## pristine (100) surface of TiN, reaction Mo(NtBu)2(NMe2)2 → Mo(NtBu)2(NMe2)* + NMe2* (Mo(NtBu)2(NMe2)2 = bis(tert-butylimido)bis(dimethylamido)molybdenum) at a full inhibitor layer of pyridine (bound by pyridine → C5H4N* + ½ H2; 4.5 per nm²), lateral cell area 1.78 nm², under 10 Pa of gas
transition-state theory on optB88-vdW//r2SCAN+rVV10 results
remark: not checked against measurements; a structure isn't fully relaxed; from a constrained structure, not a true saddle; with estimated vibrations
Arrhenius activation energy at 250 °C, relative to the adsorbed state: 4.11 eV
log10 of the rate constant from the adsorbed state in s⁻¹ at 250 °C: -31.0
base-10 logarithm of the reactive sticking coefficient, 250 °C: -42.6

## Y-doped wurtzite Al₀.₈₃Sc₀.₁₇N with Y on 16.7% of cation sites, unstressed, disorder represented by a single Al₃₂Sc₈Y₈N₄₈ quasirandom cell
HSE06 results
remark: the same calculation in r2SCAN+rVV10 missed its lab check
ε_∞,⊥: 4.84
ε_∞ parallel to c: 4.98

## OH-terminated amorphous HfO₂ (6.7 OH nm⁻²), reaction O-H* + HfCp(NMe2)3 → O-Hf(C5H5)(NMe2)2* + HNMe2 (HfCp(NMe2)3 = (cyclopentadienyl)tris(dimethylamido)hafnium) at a full inhibitor layer of 2,2,6,6-tetramethyl-3,5-heptanedione (enol) (bound by Hthd + OH* → C11H19O2* + H2O; 1.7 per nm²), surface cell area 1.19 nm²
r2SCAN+rVV10 results
remark: not checked against measurements; from a constrained structure, not a true saddle; one patch of a glass that a learned potential made
transition-state energy relative to the separated reactants: 3.64 eV
activation energy from the adsorbed state: 4.41 eV
transition-state energy difference between the inhibited and uninhibited surfaces (inhibited − uninhibited, each at its best site): 5.37 eV

## an isolated pair of neutral Sc and Sr atoms, lowest electronic state found, head-on collision, by centre-of-mass energy
scalar-relativistic Hartree-Fock results
remark: not checked against measurements
minimum approach distance at an energy of 1 eV: 2.806 Å
minimum approach distance at an energy of 3 eV: 2.301 Å
minimum approach distance at an energy of 10 eV: 1.804 Å
minimum approach distance at an energy of 30 eV: 1.444 Å
minimum approach distance at an energy of 100 eV: 1.091 Å
minimum approach distance at an energy of 300 eV: 0.822 Å

## gaseous InMe2(nBu)
PBE0-D3(BJ) results
permanent dipole moment: 0.28 D
HOMO eigenvalue: -6.58 eV
calculated HOMO–LUMO gap: 5.76 eV
ZPE: 502.5 kJ mol⁻¹
standard absolute molar entropy, 298 K: 475 J/(mol K)
harmonic wavenumber of the strongest infrared band: 3006 1/cm

## OH-containing amorphous SiO₂ (OH/Si molar ratio 1/6, cell composition Si₃₆O₇₅H₆), reaction Si-OH + HCl → Si-Cl + H2O of one molecule with one Si-OH bond, local geometry of one 1.62 Å bond selected for an energetically low transition state: target Si linked to 4 O, outgoing O to 1 H and 1 Si at 118° relative to the reacting bond
r2SCAN+rVV10 results
remark: barely checked against measurements; the glass is a bond-switching model; probably about 0.2 eV too low, to judge by coupled cluster on molecules; a higher saddle may lie on the way
ΔE‡ (relative to the separated gas molecule and glass): 0.62 eV
E_a (from the molecule's lowest state next to the bond): 1.15 eV

## gas-phase dissociative ionization e⁻ + Ru(allyl)2(cod) → Ru(allyl)(cod)⁺ + allyl + 2 e⁻, cod: 1,5-cyclooctadiene
r2SCAN-D4//ωB97X-D3(BJ) results
remark: not checked against measurements
thermodynamic threshold (T = 0 K): 8.36 eV

## reaction cyclo[C(CH3)(NCH3)N(CH3)Si]* → SiN(C(CH3)(NCH3))(CH3)* on Ir(111)
rev-vdW-DF2 results
remark: not checked against measurements
ΔE_rxn (species adsorbed separately): -0.18 eV

## bond-scission step SiI₃N(C(CH₃)(NCH(CH₃)₂))(CH(CH₃)₂)(ad) → I(ad) + SiI₂N(C(CH₃)(NCH(CH₃)₂))(CH(CH₃)₂)(ad) on the Si-terminated (111) facet of NiSi₂
harmonic transition-state theory on r2SCAN+rVV10//rev-vdW-DF2 results
remark: the same calculation in rev-vdW-DF2 missed its lab check on barriers; a lower, chelated state may have been missed; the barrier may be too low, as DFT didn't follow the whole path
log10(k_f/s⁻¹) at 200 °C: 9.2
log10(k_f/s⁻¹) at 300 °C: 9.8
log10(k_f/s⁻¹) at 400 °C: 10.3

## dried amorphous SiO2, with strained, exposed Si and 1.4 free OH per nm², C atom (in C4H12NSi; bonded to 3 H and C; one of 2 alike) of reacted SiH2(NEt2)2 (split into C4H12NSi (on O) and C4H10N (on Si)), coverage 0.69 per nm²
r2SCAN ΔSCF on r2SCAN+rVV10 geometries results
remark: not checked against measurements; one small patch, and a learned potential made the glass; the surface is metastable, as it has a lower form; other products may be lower
core-level C 1s binding-energy shift (relative to C bonded to 3 H and C in gaseous SiH2(NEt2)2): 0.26 eV
initial-state part of the C 1s shift (relative to C bonded to 3 H and C in gaseous SiH2(NEt2)2): 0.81 eV
final-state (screening) part of the C 1s shift (relative to C bonded to 3 H and C in gaseous SiH2(NEt2)2): -0.55 eV

## pristine Cu(111), inhibitor layer of acetone (bound by acetone → C3H5O* + ½ H2), surface cell area 1.48 nm²
RPBE//r2SCAN+rVV10 results
remark: r2SCAN+rVV10 missed its lab check on layers' densities and losses
ΔE_rxn per added molecule, 0 → 0.7 nm⁻²: 1.27 eV
ΔE_rxn per added molecule, 0.7 → 1.3 nm⁻²: 1.24 eV
ΔE_rxn per added molecule, 1.3 → 2 nm⁻²: 1.26 eV
ΔE_rxn per added molecule, 2 → 2.7 nm⁻²: 1.15 eV
ΔE_rxn per added molecule, 2.7 → 3.4 nm⁻²: 1.30 eV
ΔE_rxn per added molecule, 3.4 → 4 nm⁻²: 1.39 eV

## neutral Ne atom interacting with a neutral W atom in vacuum, lowest electronic state located, positive if the negative end points away from W
scalar-relativistic r2SCAN results
dipole at 0.25 Å internuclear separation: -0.62 D
dipole at 0.3 Å internuclear separation: 1.99 D
dipole at 0.35 Å internuclear separation: 0.15 D
dipole at 0.4 Å internuclear separation: -0.23 D
dipole at 0.45 Å internuclear separation: -0.82 D
dipole at 0.5 Å internuclear separation: -1.88 D